DFT results

GGA-PBE gives t-zirconium dioxide a Hill-averaged shear modulus G$_H$ of 50.73 GPa, a VRH Young's modulus of 138.1 GPa, a C11 of 337.6 GPa, a C12 of 210.2 GPa and a C13 of 52.90 GPa. In experiments on ZrO2 (P42/nmc), the Young's modulus is 200 GPa (TZP ceramic). In experiments on ZrO2 (monoclinic, P21/c), the shear modulus is 96.3 GPa (polycrystal, 298 K).